Calculated properties

optB88-vdW run on tetragonal PdCrO4 (No. 109), (100) face, d_slab = 9.5 Å finished: work function = 6.2 eV
GGA-PBEsol run on tetragonal SrMgAg5 (No. 119), (100) face, d_slab = 7.2 Å finished: work function = 4.1 eV